Calculated properties

- TiSn2PtTe8 (Cm, #8): r²SCAN+rVV10 mean density of states in a window of roughly ±0.4 eV centred on EF 0.399 states/eV per atom
- Ti2W10Al3Cu (Fmm2, #42), +3% biaxial strain in the (001) plane: HSE mean density of states in a window of roughly ±0.4 eV centred on EF 0.574 states/eV per atom, ΔE vs. the undeformed cell 40.50 meV/atom, average in-plane stress (tensile positive) 13.57 GPa
- ordered VTe0.75Se1.25 (Pm, #6): r²SCAN mean density of states in a window of roughly ±0.4 eV centred on EF 0.799 states/eV per atom
- Pt4Ni3PdAu4Al4 (I4mm, #107): DFT-LDA mean density of states in a window of roughly ±0.4 eV centred on EF 0.361 states/eV per atom
- ZrTiIr4Cu2 (P4/mmm, #123), at 2 GPa: r²SCAN mean density of states in a window of roughly ±0.4 eV centred on EF 0.708 states/eV per atom
- BaAgNiAl5 (C2/m, #12): optPBE-vdW mean density of states in a window of roughly ±0.4 eV centred on EF 0.327 states/eV per atom
- Fe13Ge3 (Pm-3m), +1.5% uniaxial strain along [110], other dimensions held: r²SCAN mean density of states in a window of roughly ±0.4 eV centred on EF 0.634 states/eV per atom, near-EF spin polarization -44.65 %, maximum local spin moment 2.894 Bohr magnetons, ΔE vs. the undeformed cell 2.021 meV/atom, stress along the uniaxial loading direction (positive for tension) 3.830 GPa
- Mg2Pd5Ag3Au2 (Cm, #8): TM mean density of states in a window of roughly ±0.4 eV centred on EF 0.369 states/eV per atom
- Co2N (Pnnm): HSE mean density of states in a window of roughly ±0.4 eV centred on EF 0.414 states/eV per atom
- Cu9In2Ge (I4/mmm, #139), I4/mmm order with 67% unlike pairs: SG4 (remark: doubtful) mean density of states in a window of roughly ±0.4 eV centred on EF 0.283 states/eV per atom
- T′-type La3Ni2O6: DFT-LDA mean density of states in a window of roughly ±0.4 eV centred on EF 0.630 states/eV per atom
- W6Si3C2N (P2): DFT-LDA mean density of states in a window of roughly ±0.4 eV centred on EF 0.482 states/eV per atom
- HfZrTi2Nb4Ge4 (Amm2, #38): SCAN mean density of states in a window of roughly ±0.4 eV centred on EF 0.522 states/eV per atom
- Zr2Cd3Ga (Fmmm, #69): DFT-LDA mean density of states in a window of roughly ±0.4 eV centred on EF 0.628 states/eV per atom
- Ni2Au3CuSn6 (P-31m, #162): MS2 (remark: doubtful: the average over energy may be far from the value at the Fermi level itself, and can even change the other way) mean density of states in a window of roughly ±0.4 eV centred on EF 0.389 states/eV per atom
- CuCoBr2I2 (P1, #1): DFT-LDA mean density of states in a window of roughly ±0.4 eV centred on EF 0.866 states/eV per atom, maximum local spin moment 2.300 Bohr magnetons
- NiAu2 (I4/mmm): SCAN mean density of states in a window of roughly ±0.4 eV centred on EF 1.123 states/eV per atom
- Au8Mg3 (C2/m, #12): GGA-PBEsol mean density of states in a window of roughly ±0.4 eV centred on EF 0.265 states/eV per atom, shear modulus (VRH average) 39.08 GPa, Young's modulus (Voigt–Reuss–Hill average) 106.7 GPa, Poisson's ratio (Voigt–Reuss–Hill average) 0.365, vL (polycrystal) 3.539 km/s, shear sound speed (polycrystalline) 1.631 km/s
- Sc6Bi2SbTe3 (C2/m), -1.5% biaxial strain in the (001) plane: r²SCAN mean density of states in a window of roughly ±0.4 eV centred on EF 0.554 states/eV per atom, ΔE vs. the undeformed cell 3.697 meV/atom, average in-plane stress (tensile positive) -1.518 GPa
- FeIr3 (Pm-3m, #221), +1.5% uniaxial strain along [110]: OFR2 mean density of states in a window of roughly ±0.4 eV centred on EF 1.029 states/eV per atom, maximum local spin moment 2.681 Bohr magnetons
- Y2C3 (I-43d, #220): r²SCAN mean density of states in a window of roughly ±0.4 eV centred on EF 0.337 states/eV per atom
- Mn2Au10AlIn (I4/mmm), no spin: DFT-LDA mean density of states in a window of roughly ±0.4 eV centred on EF 1.341 states/eV per atom
- Sc4SbTe3 (Pmmm, #47): r²SCAN mean density of states in a window of roughly ±0.4 eV centred on EF 0.640 states/eV per atom
- MnFeNi6 (P4/mmm, #123), +3.6% shear strain between [110] and [001]: GGA-PBEsol mean density of states in a window of roughly ±0.4 eV centred on EF 0.931 states/eV per atom, near-EF spin polarization -16.05 %, maximum local spin moment 3.177 Bohr magnetons, ΔE vs. the undeformed cell 6.565 meV/atom, shear stress τ 5.393 GPa